DFT results

Crystal	Symmetry	Case	Functional	Remark	Result
orthorhombic ordered Hg0.25Cd0.75S	#31	-	HSE06 + SOC	-	intrinsic a-axis conductivity normalised by the relaxation time τ at 900 K 0.00011 ×10¹⁸ per Ω m s; intrinsic b-axis conductivity normalised by the relaxation time τ at 900 K 0.00011 ×10¹⁸ per Ω m s; σc/τ (undoped, 900 K) 0.00012 ×10¹⁸ per Ω m s
monoclinic zirconium molybdate	#12	Nb at the Zr position, in the growth that favours it most	r2SCAN+rVV10 with HSE06 band edges	-	midgap formation energy -0.59 eV
In0.25Al0.75N/In0.375Ga0.625N on ZnO(0001)	-	-	HSE06 + SOC	the electron barrier from the first layer into the second missed its lab check	CBO (In0.375Ga0.625N − In0.25Al0.75N) -0.942 eV
tetragonal Cs2OsO2Cl4	#139	-	r2SCAN+rVV10	-	magnitude of CQ(Os) 1351 MHz; highest zero-field quadrupole resonance frequency of the Os nuclei 676 MHz
triclinic SrYMnS4	#2	-	r2SCAN shifted to the HSE06 gap	-	refractive index at 589 nm at 15° to the c axis 2.29; refractive index n at 31° from [010] (λ = 589 nm) 2.67; refractive index nearly perpendicular to (100) at a wavelength of 589 nm 2.99
orthorhombic cerium tribromide	#63	-	r2SCAN+rVV10 shifted to the HSE06 gap	-	absorption threshold for vertical transitions at α = 1 μm⁻¹ 4.75 eV; calculated excess of the optical onset over the energy gap 1.01 eV; absorption threshold for vertical transitions at α = 10 μm⁻¹ 5.77 eV; direct-transition absorption coefficient α(589 nm) 0.00 per μm; ideal solar cell efficiency for a 0.5 μm thick absorber with direct absorption only 0.0 %
hexagonal boron nitride	-	Al at the B position	r2SCAN+rVV10 with HSE06 band edges	further charges may be stable	number of singly occupied orbitals in the -1 charge state 1
tetragonal Ba2AgSbO6	#87	p-type transport	HSE06 + SOC	-	absolute Seebeck coefficient S(T = 600 K) at doping level N = 1e+18 cm⁻³ 832 μV/K; absolute Seebeck coefficient S(T = 600 K) at doping level N = 1e+19 cm⁻³ 633 μV/K; absolute Seebeck coefficient S(T = 600 K) at doping level N = 1e+20 cm⁻³ 436 μV/K; absolute Seebeck coefficient S(T = 600 K) at doping level N = 1e+21 cm⁻³ 245 μV/K
La6CoIr2	P21/c	-	DFT (r2SCAN)	-	magnitude of CQ(Ir) 457 MHz; highest zero-field quadrupole resonance frequency of the Ir nuclei 228 MHz
tetragonal FeNi2	#141	-	r2SCAN + SOC	-	magnetic anisotropy constant K -0.24 MJ/m³; magnetic anisotropy energy (MAE) -0.017 meV per magnetic atom
tetragonal BaDy2PdO5	#127	K at the Ba position, in the growth that favours it most	r2SCAN with HSE06 band edges	further charges may be stable	midgap formation energy -0.35 eV
monoclinic RbGeVTe3	#11	-	r2SCAN + SOC	-	magnetic anisotropy constant K 0.012 MJ/m³; magnetic anisotropy energy (MAE) 0.015 meV per magnetic atom
triclinic ZnGa2Te3Se	#1	-	r2SCAN+rVV10 and r2SCAN	-	hole polaron effective mass 0.41 m_0
Hg(NO3)(OH)	P21/c	Ag on Hg's site, in equilibrium with the phases into which the crystal would decompose	r2SCAN+rVV10 with HSE06 band edges	-	energy of formation for net charge +1 with the electron chemical potential at the VBM -0.30 eV; energy of formation for net charge 0 with the electron chemical potential at the VBM 0.59 eV
orthorhombic Y4IrTe	#62	193Ir Mössbauer spectroscopy	DFT (r2SCAN)	-	QS(Ir) 3.09 mm/s; Vzz(Ir) 19.9 ×10²¹ V/m²; asymmetry parameter η of the Ir EFG tensor 0.18
SbPO4	P21/m	Sn on Sb's site, in the growth that favours it most	r2SCAN+rVV10 with HSE06 band edges	-	energy of formation for net charge +1 with the electron chemical potential at the VBM -0.41 eV
Rh2IrZn9	P-1	193Ir Mössbauer spectrum	DFT (r2SCAN)	-	QS(Ir) 1.76 mm/s; Vzz(Ir) 10.4 ×10²¹ V/m²; asymmetry parameter η of the Ir EFG tensor 0.77
monoclinic Co8Rh2Pt	#12	-	r2SCAN + SOC	-	Rh orbital moment for magnetization along [0.62 0 1] 0.055 μ_B; Pt orbital moment for magnetization along [0.62 0 1] 0.106 μ_B; orbital magnetic moment of rhodium with spins along the b axis 0.059 μ_B; orbital magnetic moment of platinum with spins along the b axis 0.108 μ_B
BaGe4O9	P321	La on Ba's site, in the growth that favours it most	r2SCAN with HSE06 band edges	further charges may be stable; The perfect crystal gains by a distortion that a defect or a carrier set off in another calculation, so it is probably unstable at 0 K, and these numbers are for the undistorted form	energy of formation for net charge +1 with the electron chemical potential at the VBM -2.62 eV
tetragonal Fe2IrGa	#123	-	r2SCAN + SOC	-	magnetic anisotropy constant K -1.39 MJ/m³; magnetic anisotropy energy (MAE) -0.23 meV per magnetic atom
tetragonal FeNi12Sb3	#123	-	r2SCAN + SOC	-	magnetic anisotropy constant K -0.59 MJ/m³; magnetic anisotropy energy (MAE) -0.12 meV per magnetic atom
monoclinic RhPt3Sb4	#10	-	DFT (r2SCAN)	-	spectral extent of optical hyperbolicity 0.00 eV
orthorhombic Ca2PtCuAl4	#38	-	DFT (r2SCAN)	-	Vzz(Pt) 13.6 ×10²¹ V/m²; asymmetry parameter η of the Pt EFG tensor 0.72; asymmetry parameter η of the Cu EFG tensor 0.18
CrAsS	Pca21	-	r2SCAN + SOC	-	magnetic anisotropy constant K 0.028 MJ/m³; magnetic anisotropy energy (MAE) 0.0091 meV per magnetic atom